1. Hf1 O8 Sn3 (space group No. 21): r2SCAN+D3(BJ)-ATM (remark: doubtful: it includes the strain energy of another functional's geometry) formation energy -2.30 eV per atom
2. Ge7 Sn1 (space group No. 38): MS2 (remark: doubtful: it includes the strain energy of another functional's geometry) formation energy 0.12 eV per atom